Computed values

Q: What does PBEsol give for Al–Y co-doped polar o-phase Hf0.5Zr0.5O2 (Pca2_1) with Al on 3.12% and Y on 3.12% of cation sites, compensated by vacancies on 1.56% of O sites (zero external stress, random alloy modelled by one Hf15Zr15AlYO63 SQS)?
A: The direction-averaged clamped-strain static permittivity is 24.4, the static k value along the long a-axis at fixed strain is 20.6, the static relative permittivity ε_r along the b axis at constant strain is 26.4 and the static dielectric tensor component ε_33 at fixed strain, with 3 along the polar axis c is 26.2.